According to r²SCAN, LaMgPd (Pnma) has an electrons per atom (filled shells, La 5d) of 2.4, a band centre from the Fermi level (filled shells, La 5d) of -1.94 eV, an electrons per atom (filled shells, La 4f) of 0.2, a band centre from the Fermi level (filled shells, La 4f) of -1.74 eV, an electrons per atom (filled shells, Pd 4d) of 9.4 and a band centre from the Fermi level (filled shells, Pd 4d) of -3.34 eV.
According to r²SCAN, Mn2Pd8Te (C2/m) has an electrons per atom (filled shells, Te 5p) of 3.9 and a band centre from the Fermi level (filled shells, Te 5p) of -5.27 eV.
At the r²SCAN level, HfNiRhTi (F-43m) shows an electrons per atom (filled shells, Rh 4d) of 8.3 and a band centre from the Fermi level (filled shells, Rh 4d) of -3.61 eV.
According to r²SCAN, Au6Ti2Zr (C2/m) has an electrons per atom (filled shells, Zr 4d) of 3.1, a band centre from the Fermi level (filled shells, Zr 4d) of -3.24 eV, an electrons per atom (filled shells, Ti 3d) of 2.9, a band centre from the Fermi level (filled shells, Ti 3d) of -1.86 eV, an electrons per atom (filled shells, Au 5d) of 9.6 and a band centre from the Fermi level (filled shells, Au 5d) of -5.26 eV.
At the r²SCAN level, Bi5O2S5 (C2/m) shows an electrons per atom (filled shells, Bi 6s) of 1.9, a band centre from the Fermi level (filled shells, Bi 6s) of -11.13 eV, an electrons per atom (filled shells, Bi 6p) of 1.8, a band centre from the Fermi level (filled shells, Bi 6p) of -4.74 eV, an electrons per atom (filled shells, O 2p) of 4.9 and a band centre from the Fermi level (filled shells, O 2p) of -4.58 eV.
At the r²SCAN level, CuFeGe2Ni (Pmma) shows an electrons per atom (filled shells, Fe 3d) of 6.9, a band centre from the Fermi level (filled shells, Fe 3d) of -2.62 eV, an electrons per atom (filled shells, Ni 3d) of 8.9, a band centre from the Fermi level (filled shells, Ni 3d) of -2.37 eV, an electrons per atom (filled shells, Cu 3d) of 9.7 and a band centre from the Fermi level (filled shells, Cu 3d) of -3.47 eV.
According to r²SCAN, CoIn4Sr (Cmcm) has an electrons per atom (filled shells, Co 3d) of 7.9, a band centre from the Fermi level (filled shells, Co 3d) of -1.83 eV, an electrons per atom (filled shells, In 5s) of 1.2, a band centre from the Fermi level (filled shells, In 5s) of -5.27 eV, an electrons per atom (filled shells, In 5p) of 2.2 and a band centre from the Fermi level (filled shells, In 5p) of -2.76 eV.
According to r²SCAN, SrMnAl3 (Pm-3m) has an electrons per atom (filled shells, Mn 3d) of 6.2, a band centre from the Fermi level (filled shells, Mn 3d) of -1.74 eV, an electrons per atom (filled shells, Al 3p) of 2.3 and a band centre from the Fermi level (filled shells, Al 3p) of -2.31 eV.
According to r²SCAN, Ni3Si (Pmmn) has an electrons per atom (filled shells, Ni 3d) of 8.9, a band centre from the Fermi level (filled shells, Ni 3d) of -2.16 eV, an electrons per atom (filled shells, Si 3p) of 3.1 and a band centre from the Fermi level (filled shells, Si 3p) of -5.03 eV.
At the r²SCAN level, Sc2AsSe (P63/mmc) shows an electrons per atom (filled shells, Se 4p) of 4.8 and a band centre from the Fermi level (filled shells, Se 4p) of -4.52 eV.
At the r2SCAN+rVV10 level, C13H8F2O (C2/c) shows an electrons per atom (filled shells, C 2p) of 2.7, a band centre from the valence band top (filled shells, C 2p) of -4.53 eV, an electrons per atom (filled shells, H 1s) of 0.7, a band centre from the valence band top (filled shells, H 1s) of -5.52 eV, an electrons per atom (filled shells, O 2p) of 4.6 and a band centre from the valence band top (filled shells, O 2p) of -2.73 eV.
At the r²SCAN level, Ag4AlSn (P4/mmm) shows an electrons per atom (filled shells, Ag 4d) of 9.8, a band centre from the Fermi level (filled shells, Ag 4d) of -5.43 eV, an electrons per atom (filled shells, Al 3p) of 2.6, a band centre from the Fermi level (filled shells, Al 3p) of -4.13 eV, an electrons per atom (filled shells, Sn 5s) of 1.6 and a band centre from the Fermi level (filled shells, Sn 5s) of -7.04 eV.